[RPBE] triclinic Pt10As3Te17 (space group P-1, no. 2), (001) surface plane (remark: on the As3Te7 side of (001), S next to As, H to Te): barrier to splitting gaseous H2S in RPBE = 0.48 eV, transition-state energy for splitting H2S in RPBE = 0.48 eV, energy of H2S's fragments side by side in RPBE = 0.28 eV